First-principles data

As2O2Se (I4/mmm)
functional: SevenNet-0 (machine-learned potential)
polycrystalline shear modulus in the Voigt-Reuss-Hill approximation: 30.06 GPa
Hill-averaged Young's modulus: 81.18 GPa
second-order elastic constant C11: 157.2 GPa
second-order elastic constant C12: 140.7 GPa
second-order elastic constant C13: 33.21 GPa
second-order elastic constant C33: 128.7 GPa

YSc3GaN5 (R3m)
functional: PBEsol
polycrystalline shear modulus in the Voigt-Reuss-Hill approximation: 114.6 GPa
Hill-averaged Young's modulus: 289.3 GPa
second-order elastic constant C11: 382.1 GPa
second-order elastic constant C12: 127.3 GPa
second-order elastic constant C13: 99.72 GPa

BaSr2Mg2As4 (C2/m)
functional: PBEsol
polycrystalline shear modulus in the Voigt-Reuss-Hill approximation: 29.31 GPa
Hill-averaged Young's modulus: 72.43 GPa
highest Γ-point phonon frequency of the simulation cell: 278.6 cm⁻¹
energy relative to the composition-weighted average of Ba3Mg2As4 and Sr3Mg2As4 in their C2/m forms: 18.93 meV atom⁻¹
polycrystalline Poisson's ratio ν (Hill average): 0.236
longitudinal sound speed in the polycrystalline material: 4.322 km s⁻¹

Mg4Hg3O7 (I4/mmm)
functional: PET-OMAD-S (machine-learned potential)
polycrystalline shear modulus in the Voigt-Reuss-Hill approximation: 25.58 GPa
Hill-averaged Young's modulus: 71.34 GPa
second-order elastic constant C11: 241.5 GPa
second-order elastic constant C12: 102.7 GPa
second-order elastic constant C13: 71.09 GPa
second-order elastic constant C33: 119.9 GPa

Nb2AsP (R3m)
functional: MACE-MPA-0 (machine-learned potential)
polycrystalline shear modulus in the Voigt-Reuss-Hill approximation: 86.43 GPa
Hill-averaged Young's modulus: 220.5 GPa
second-order elastic constant C11: 251.6 GPa
second-order elastic constant C12: 78.73 GPa
second-order elastic constant C13: 140.6 GPa
second-order elastic constant C33: 271.1 GPa

Hf2ZrVN4 (Pmmm)
functional: SevenNet-l3i5 (machine-learned potential)
polycrystalline shear modulus in the Voigt-Reuss-Hill approximation: 103.4 GPa
Hill-averaged Young's modulus: 272.6 GPa
polycrystalline Poisson's ratio ν (Hill average): 0.318
longitudinal sound speed in the polycrystalline material: 6.140 km s⁻¹
transverse elastic wave velocity in the polycrystal: 3.169 km s⁻¹
elastic-constant Debye temperature TD: 472.2 K

TiSi3C4 (Amm2)
functional: PET-OMAD-S (machine-learned potential)
polycrystalline shear modulus in the Voigt-Reuss-Hill approximation: 106.0 GPa
Hill-averaged Young's modulus: 269.0 GPa
polycrystalline Poisson's ratio ν (Hill average): 0.269
longitudinal sound speed in the polycrystalline material: 9.945 km s⁻¹
transverse elastic wave velocity in the polycrystal: 5.591 km s⁻¹
elastic-constant Debye temperature TD: 832.0 K

NaLiMgCl4 (P2/m)
functional: SevenNet-l3i5 (machine-learned potential)
polycrystalline shear modulus in the Voigt-Reuss-Hill approximation: 12.78 GPa
Hill-averaged Young's modulus: 32.01 GPa
highest Γ-point phonon frequency of the simulation cell: 322.8 cm⁻¹
energy relative to the composition-weighted average of Li2MgCl4 and Na2MgCl4 in their Cmmm forms: -2.018 meV atom⁻¹
polycrystalline Poisson's ratio ν (Hill average): 0.252
longitudinal sound speed in the polycrystalline material: 4.318 km s⁻¹

Zn2Hg2Se3Te (P3m1)
functional: SevenNet-l3i5 (machine-learned potential)
polycrystalline shear modulus in the Voigt-Reuss-Hill approximation: 14.74 GPa
Hill-averaged Young's modulus: 39.80 GPa
second-order elastic constant C11: 63.34 GPa
second-order elastic constant C12: 37.33 GPa
second-order elastic constant C13: 29.34 GPa
second-order elastic constant C33: 79.96 GPa

Li2PdSb (F-43m)
functional: PET-OMAD-S (machine-learned potential)
polycrystalline shear modulus in the Voigt-Reuss-Hill approximation: 26.95 GPa
Hill-averaged Young's modulus: 71.75 GPa
second-order elastic constant C11: 81.14 GPa
second-order elastic constant C12: 65.70 GPa
second-order elastic constant C44: 57.89 GPa
polycrystalline Poisson's ratio ν (Hill average): 0.331

Pb4SSe2Te (Cmmm)
functional: PBEsol
polycrystalline shear modulus in the Voigt-Reuss-Hill approximation: 29.28 GPa
Hill-averaged Young's modulus: 74.03 GPa
polycrystalline Poisson's ratio ν (Hill average): 0.264
longitudinal sound speed in the polycrystalline material: 3.330 km s⁻¹
transverse elastic wave velocity in the polycrystal: 1.885 km s⁻¹
elastic-constant Debye temperature TD: 203.4 K

Cs2BaZn2Se4 (C2/m)
functional: PET-OMAD-S (machine-learned potential)
polycrystalline shear modulus in the Voigt-Reuss-Hill approximation: 11.56 GPa
Hill-averaged Young's modulus: 28.29 GPa
polycrystalline Poisson's ratio ν (Hill average): 0.224
longitudinal sound speed in the polycrystalline material: 2.594 km s⁻¹
transverse elastic wave velocity in the polycrystal: 1.547 km s⁻¹
elastic-constant Debye temperature TD: 159.8 K

InGa5NPAs4 (Pmm2)
functional: MACE-MPA-0 (machine-learned potential)
polycrystalline shear modulus in the Voigt-Reuss-Hill approximation: 35.11 GPa
Hill-averaged Young's modulus: 90.58 GPa
polycrystalline Poisson's ratio ν (Hill average): 0.290
empirically predicted hardness HV: 5.301 GPa
longitudinal sound speed in the polycrystalline material: 4.798 km s⁻¹
transverse elastic wave velocity in the polycrystal: 2.609 km s⁻¹

Ca2AuBi (Fm-3m)
functional: PBEsol
polycrystalline shear modulus in the Voigt-Reuss-Hill approximation: 26.01 GPa
Hill-averaged Young's modulus: 66.10 GPa
second-order elastic constant C11: 93.18 GPa
second-order elastic constant C12: 25.52 GPa
second-order elastic constant C44: 21.79 GPa
polycrystalline Poisson's ratio ν (Hill average): 0.271

Hg2Zn3S3Te2 (R3m)
functional: PET-OMAD-S (machine-learned potential)
polycrystalline shear modulus in the Voigt-Reuss-Hill approximation: 19.22 GPa
Hill-averaged Young's modulus: 51.57 GPa
second-order elastic constant C11: 75.55 GPa
second-order elastic constant C12: 41.64 GPa
second-order elastic constant C13: 37.51 GPa
second-order elastic constant C33: 109.1 GPa

Na2LiAgBe4Sb4 (C2/m)
functional: PET-OMat-S (machine-learned potential)
polycrystalline shear modulus in the Voigt-Reuss-Hill approximation: 12.80 GPa
Hill-averaged Young's modulus: 34.37 GPa
highest Γ-point phonon frequency of the simulation cell: 461.3 cm⁻¹
polycrystalline Poisson's ratio ν (Hill average): 0.343
longitudinal sound speed in the polycrystalline material: 3.419 km s⁻¹
transverse elastic wave velocity in the polycrystal: 1.671 km s⁻¹

CdGa2SnO6 (P-3m1)
functional: rVV10
polycrystalline shear modulus in the Voigt-Reuss-Hill approximation: 43.12 GPa
Hill-averaged Young's modulus: 113.0 GPa
second-order elastic constant C11: 224.4 GPa
second-order elastic constant C12: 103.2 GPa
second-order elastic constant C13: 80.38 GPa
second-order elastic constant C33: 80.75 GPa

Ta2GeP (Pc)
functional: MACE-MPA-0 (machine-learned potential)
polycrystalline shear modulus in the Voigt-Reuss-Hill approximation: 92.38 GPa
Hill-averaged Young's modulus: 235.9 GPa
highest Γ-point phonon frequency of the simulation cell: 293.8 cm⁻¹
polycrystalline Poisson's ratio ν (Hill average): 0.277
longitudinal sound speed in the polycrystalline material: 5.073 km s⁻¹
transverse elastic wave velocity in the polycrystal: 2.819 km s⁻¹

YK2BiSeS3 (Pm)
functional: PBEsol
polycrystalline shear modulus in the Voigt-Reuss-Hill approximation: 25.68 GPa
Hill-averaged Young's modulus: 64.03 GPa
polycrystalline Poisson's ratio ν (Hill average): 0.247
longitudinal sound speed in the polycrystalline material: 4.214 km s⁻¹
transverse elastic wave velocity in the polycrystal: 2.443 km s⁻¹

RbScCdBr6 (P312)
functional: MACE-MPA-0 (machine-learned potential)
polycrystalline shear modulus in the Voigt-Reuss-Hill approximation: 4.29 GPa
Hill-averaged Young's modulus: 11.26 GPa
second-order elastic constant C11: 24.45 GPa
second-order elastic constant C12: 10.92 GPa
second-order elastic constant C13: 5.91 GPa
second-order elastic constant C33: 9.13 GPa

CsAg2YCl6 (R-3)
functional: SevenNet-l3i5 (machine-learned potential)
polycrystalline shear modulus in the Voigt-Reuss-Hill approximation: 3.83 GPa
Hill-averaged Young's modulus: 10.46 GPa
second-order elastic constant C11: 22.30 GPa
second-order elastic constant C12: 13.49 GPa
second-order elastic constant C13: 7.68 GPa
second-order elastic constant C33: 17.45 GPa

Mg2Cu3In (Cmmm)
functional: PET-OMat-S (machine-learned potential)
polycrystalline shear modulus in the Voigt-Reuss-Hill approximation: 34.03 GPa
Hill-averaged Young's modulus: 88.62 GPa
polycrystalline Poisson's ratio ν (Hill average): 0.302
longitudinal sound speed in the polycrystalline material: 4.417 km s⁻¹
transverse elastic wave velocity in the polycrystal: 2.353 km s⁻¹
elastic-constant Debye temperature TD: 311.0 K

TaNbN2 (Cmc21)
functional: PBEsol
polycrystalline shear modulus in the Voigt-Reuss-Hill approximation: 242.0 GPa
Hill-averaged Young's modulus: 590.4 GPa
polycrystalline Poisson's ratio ν (Hill average): 0.220
longitudinal sound speed in the polycrystalline material: 7.566 km s⁻¹
transverse elastic wave velocity in the polycrystal: 4.535 km s⁻¹
elastic-constant Debye temperature TD: 679.0 K

TiCoCu (Cmcm)
functional: SevenNet-l3i5 (machine-learned potential)
polycrystalline shear modulus in the Voigt-Reuss-Hill approximation: 49.62 GPa
Hill-averaged Young's modulus: 136.1 GPa
polycrystalline Poisson's ratio ν (Hill average): 0.371
longitudinal sound speed in the polycrystalline material: 5.709 km s⁻¹
transverse elastic wave velocity in the polycrystal: 2.584 km s⁻¹
elastic-constant Debye temperature TD: 371.9 K

Rb2NaMgF6 (Fm-3m)
functional: vdW-DF-cx
polycrystalline shear modulus in the Voigt-Reuss-Hill approximation: 21.75 GPa
Hill-averaged Young's modulus: 54.83 GPa
second-order elastic constant C11: 77.90 GPa
second-order elastic constant C12: 18.24 GPa
second-order elastic constant C44: 17.58 GPa
polycrystalline Poisson's ratio ν (Hill average): 0.260

Ge3SnSeTe3 (P4/mmm)
functional: PET-OMAD-S (machine-learned potential)
polycrystalline shear modulus in the Voigt-Reuss-Hill approximation: 24.67 GPa
Hill-averaged Young's modulus: 63.76 GPa
second-order elastic constant C11: 87.46 GPa
second-order elastic constant C12: 59.57 GPa
second-order elastic constant C13: 7.28 GPa
second-order elastic constant C33: 137.4 GPa

Ag2Zn3Al3 (R32)
functional: PET-OMAD-S (machine-learned potential)
polycrystalline shear modulus in the Voigt-Reuss-Hill approximation: 36.66 GPa
Hill-averaged Young's modulus: 97.25 GPa
second-order elastic constant C11: 139.1 GPa
second-order elastic constant C12: 66.59 GPa
second-order elastic constant C13: 73.69 GPa
second-order elastic constant C33: 134.1 GPa

Rb2NbSeCl5 (I4mm)
functional: PET-MAD-S 1.6 (machine-learned potential)
polycrystalline shear modulus in the Voigt-Reuss-Hill approximation: 7.74 GPa
Hill-averaged Young's modulus: 19.79 GPa
second-order elastic constant C11: 27.83 GPa
second-order elastic constant C12: 5.89 GPa
second-order elastic constant C13: 11.46 GPa
second-order elastic constant C33: 20.64 GPa

ZnHgSn2As4 (I-4)
functional: MACE-MPA-0 (machine-learned potential)
polycrystalline shear modulus in the Voigt-Reuss-Hill approximation: 17.28 GPa
Hill-averaged Young's modulus: 46.69 GPa
highest Γ-point phonon frequency of the simulation cell: 216.2 cm⁻¹
energy relative to the composition-weighted average of HgSnAs2 and ZnSnAs2 in their I-42d forms: 7.196 meV atom⁻¹
polycrystalline Poisson's ratio ν (Hill average): 0.351
longitudinal sound speed in the polycrystalline material: 3.543 km s⁻¹

Na4ZnAsP (R3m)
functional: PET-OMat-S (machine-learned potential)
polycrystalline shear modulus in the Voigt-Reuss-Hill approximation: 12.27 GPa
Hill-averaged Young's modulus: 31.18 GPa
highest Γ-point phonon frequency of the simulation cell: 391.6 cm⁻¹
energy relative to the composition-weighted average of Na4ZnAs2 and Na4ZnP2 in their R-3m forms: 1.266 meV atom⁻¹
polycrystalline Poisson's ratio ν (Hill average): 0.271
longitudinal sound speed in the polycrystalline material: 4.055 km s⁻¹

Rb2AuI (P4/mmm)
functional: PET-OMat-S (machine-learned potential)
polycrystalline shear modulus in the Voigt-Reuss-Hill approximation: 5.85 GPa
Hill-averaged Young's modulus: 14.86 GPa
second-order elastic constant C11: 23.49 GPa
second-order elastic constant C12: 4.19 GPa
second-order elastic constant C13: 4.50 GPa
second-order elastic constant C33: 23.70 GPa

LiZnN (lithium zinc nitride) (F-43m)
functional: LDA
polycrystalline shear modulus in the Voigt-Reuss-Hill approximation: 101.9 GPa
Hill-averaged Young's modulus: 246.4 GPa
second-order elastic constant C11: 316.0 GPa
second-order elastic constant C12: 53.25 GPa
second-order elastic constant C44: 85.97 GPa